Crystal  System  Method  Remark  Energy (enthalpy) relative to AbBcA BaCcB stacking [meV per unit cell]  Interlayer distance between facing atomic planes [Å]  Change in electrostatic potential from the bottom vacuum to the top vacuum [mV]
bilayer of α-In2Se3 (fourfold side up) on α-In2Se3 (fourfold side down) with its upper layer shifted 5/12 of the cell's long diagonal from AbBcA AcBbA stacking  under a vertical pressure of 0.5 GPa, sites lettered from the bottom, anions in capitals, AbBcA BaCcB is at 1/3  r²SCAN+rVV10  not checked against measurements; a layer's own planes slip at some shifts, so it may keep its form only by symmetry  13.63  3.023  25.8